{"formula": "RuH2(PF3)4 + H → RuH(PF3)4 + H2 reaction with all species adsorbed on Ru(0001)", "xc": "harmonic transition-state theory on optB88-vdW//rev-vdW-DF2", "remark": "the same calculation in rev-vdW-DF2 missed its lab check on barriers; a bond is so stretched that an adsorbate may be little more than its pieces; only an estimate, as no saddle converged", "log10 of the reverse reaction rate per site in s⁻¹ at unit coverages and 300 °C": 4.5}
{"formula": "gas-phase electron-impact dissociative ionization e + TiF3 → TiF2⁺ + F + 2e", "xc": "r2SCAN-D4//ωB97X-D3(BJ)", "remark": "not checked against measurements", "thermochemical threshold at 0 K [eV]": 14.33}
{"formula": "monoclinic (P21/c) HfO2 where Gd occupies 3.12% of the cation sites and F occupies 1.56% of the anion sites", "case": "stress-free, one quasi-random Hf31GdO63F cell", "xc": "GGA-PBEsol", "orientationally averaged static dielectric constant, clamped cell": 18.1, "smallest principal value of εr^S (static)": 14.9, "middle eigenvalue of the static dielectric tensor at fixed strain": 18.8, "greatest principal value of the static relative permittivity tensor at zero strain change": 20.6}
{"formula": "wurtzite AlN with 4.17% Y on the cation sublattice", "case": "stress-free, one quasi-random Al46Y2N48 cell", "xc": "r2SCAN+rVV10", "average Born effective charge of Al perpendicular to the c axis [e]": 2.54, "mean c-axis Born effective charge of Al [e]": 2.69, "average Born effective charge of Y perpendicular to the c axis [e]": 3.21, "mean c-axis Born effective charge of Y [e]": 3.34, "average Born effective charge of N perpendicular to the c axis [e]": -2.57, "mean c-axis Born effective charge of N [e]": -2.72}